Calculated properties

| compound | symmetry | theory | calculated band gap [eV] |
|---|---|---|---|
| La2AgCu3 | Pmm2 | HSE03 | 0.00 |